DFT results

We ran hybrid DFT (HSE06) on Li substituting for Hg in MgHgSe2 (P21/m) (12.5% Li) and found that its theoretical widest gap near the Fermi level is 1.120 eV and its theoretical gap between filled and empty levels is 0.000 eV.
We ran hybrid DFT (HSE06) on the point defect V_{Ge}× (site 2 of 2) in Zn₃Ga₂Ge₃N₈ (P-4) (32-atom supercell) (remark: doubtful) and found that its theoretical widest gap near the Fermi level is 0.587 eV.
When β-silylpotassium is calculated with PBE0, the theoretical widest gap near the Fermi level is 4.015 eV and the theoretical gap between filled and empty levels is 4.015 eV.
When a neutral Mg-on-La antisite in MgLa2TiO6 (C2/m) (30-atom cell) is calculated with DSH (remark: doubtful), the theoretical widest gap near the Fermi level is 3.915 eV.
When a 2D sheet of PtTeSe₄ is calculated with SG4, the theoretical widest gap near the Fermi level is 0.578 eV and the theoretical gap between filled and empty levels is 0.578 eV.
When CdTe (Pmmn) is calculated with PBEsol0, the theoretical widest gap near the Fermi level is 2.064 eV and the theoretical gap between filled and empty levels is 2.064 eV. As measured, CdTe (F-43m) has a band gap of 1.49 eV (300 K).
When Cd₂InSbO₆ (R3) is calculated with GW (G0W0@PBE), the theoretical widest gap near the Fermi level is 1.872 eV and the theoretical gap between filled and empty levels is 1.872 eV.
We ran DFT (PBEsol) on Cu substituting for Zn in Mg3ZnO4 (C2/c) (1 in 4) (remark: doubtful: this method may have relaxed the cell to another structure than the given one) and found that its theoretical widest gap near the Fermi level is 1.952 eV and its theoretical gap between filled and empty levels is 0.000 eV.
We ran HISS on germanium(IV) sulfide (GeS₂) (Fdd2) and found that its theoretical widest gap near the Fermi level is 4.112 eV and its theoretical gap between filled and empty levels is 4.112 eV. In experiments on GeS2 (phase not stated), the band gap is 3.4 eV.
We ran HSE06+D3(BJ) on TiSn₃S₅Se₃ (Pm) and found that its theoretical widest gap near the Fermi level is 0.320 eV and its theoretical gap between filled and empty levels is 0.320 eV.
We ran r2SCAN+rVV10 on BaSrGa₄O₈ (Imm2) and found that its theoretical widest gap near the Fermi level is 3.794 eV and its theoretical gap between filled and empty levels is 3.794 eV.
When the point defect Zn_{Mg}× (site 3 of 3) in Mg₃Cd₂Zn₃O₈ (P3m1) (48-atom supercell) is calculated with DFT (PBEsol), the theoretical widest gap near the Fermi level is 0.566 eV and the theoretical gap between filled and empty levels is 0.566 eV.
We ran RS-DDH on CuAlTe2 (I-42d) and found that its theoretical widest gap near the Fermi level is 1.938 eV and its theoretical gap between filled and empty levels is 1.938 eV. Experimentally, it has a band gap of 2.06 eV (approximate).
When Lu substituting for Pb in rock-salt PbSe (Fm-3m) (6.25% Lu) is calculated with DFT (r2SCAN), the theoretical widest gap near the Fermi level is 0.802 eV and the theoretical gap between filled and empty levels is 0.000 eV. Measurements on undoped PbSe (NaCl type, Fm-3m) find a band gap of 0.26 eV (at L).
When Zn substituting for Ga in a sheet of BiSb2GaSe6 (1 in 4) is calculated with hybrid DFT (HSE06), the theoretical widest gap near the Fermi level is 1.043 eV and the theoretical gap between filled and empty levels is 0.000 eV.
When the point defect Si_{Al} (site 2 of 5) in Ga₃Al₅As₈ (Pm) (substituted fraction x = 1/10) is calculated with MS-PBEl, the theoretical widest gap near the Fermi level is 1.367 eV and the theoretical gap between filled and empty levels is 0.000 eV.
When the point defect P_{C} in stannous oxalate (SnC₂O₄) (C2/c) (substituted fraction x = 1/12) is calculated with N12, the theoretical widest gap near the Fermi level is 0.996 eV and the theoretical gap between filled and empty levels is 0.562 eV.
When the point defect Ti_{Ge} (6-fold site) in cubic spinel germanium(IV) nitride (substituted fraction x = 1/24) is calculated with DD-r2SCANH, the theoretical widest gap near the Fermi level is 3.453 eV and the theoretical gap between filled and empty levels is 3.453 eV.
We ran r2SCAN50 on the point defect Zn_{Te}× in Hg₂Zn₃Se₄Te (R3m) (40-atom supercell) and found that its theoretical widest gap near the Fermi level is 1.254 eV and its theoretical gap between filled and empty levels is 0.598 eV.
When the point defect Sr_{Ba} (5-fold site) in tribarium tungstate (Ba₃WO₆) (C2/m) (substituted fraction x = 1/12) is calculated with DD-r2SCANH, the theoretical widest gap near the Fermi level is 4.995 eV and the theoretical gap between filled and empty levels is 4.995 eV.
We ran hybrid DFT (HSE06) on Ni substituting for Ge in α-quartz GeO2 (P3121) (16.7% Ni) and found that its theoretical widest gap near the Fermi level is 1.315 eV, its theoretical gap between filled and empty levels is 1.315 eV, its net spin moment of the cell is 4 μB and its largest spin moment on one atom is 2.182 μB. As measured, undoped GeO2 (hexagonal, quartz type, P3121) has a band gap of 6.6 eV.
We ran DFT (r2SCAN) on a neutral Zr vacancy in vacancy-ordered double perovskite Rb2ZrCl6 (Fm-3m) (36-atom cell) and found that its theoretical widest gap near the Fermi level is 3.206 eV and its theoretical gap between filled and empty levels is 0.000 eV.
We ran hybrid DFT (HSE06) on the point defect Ag_{Zn} (site 2 of 3) in MgZnO₂ (Pmm2) (substituted fraction x = 1/8) and found that its theoretical widest gap near the Fermi level is 1.916 eV, its theoretical gap between filled and empty levels is 0.069 eV, its net spin moment of the cell is 1 μB and its largest spin moment on one atom is 0.285 μB. Measurements on Mg0.5Zn0.5O (alloy) find a band gap of 4.5 eV (film).
We ran HSEsol on a 2D sheet of HfZrVS₆ and found that its theoretical widest gap near the Fermi level is 0.811 eV, its theoretical gap between filled and empty levels is 0.811 eV and its largest spin moment on one atom is 1.038 μB.